First-principles data

hydrogen interstitial near the heterointerface of an amorphous HfO2 film on amorphous In2O3, z = 1.7 Å into a-In2O3 (z = 0 at interface 2), nearest bonded atoms 1 O at q = +1 and 2 In at q = -1 by TASK (remark: one site in one model; shallow levels aren't counted) -> thermodynamically stable charge state for all Fermi levels in the gap of amorphous In2O3 1 e